DFT results

Crystal, System, Theory, Remark, Total spin magnetic moment (q = +2) [μ_B], "Shortest bond length of the N atom, to O, charge state +2 [Å]", "Partial charge of the nitrogen atom from intrinsic atomic orbitals, charge state +2 [e]", "Highest Hirshfeld atomic spin density, on N, q = +2 [μ_B]"
O vacancy with added N near the amorphous SiO2/amorphous InGaZnO4 interface, 2.2 Å into the a-InGaZnO4 from interface 1, HSE, one site in one model, 1, 1.336, -0.47, 0.60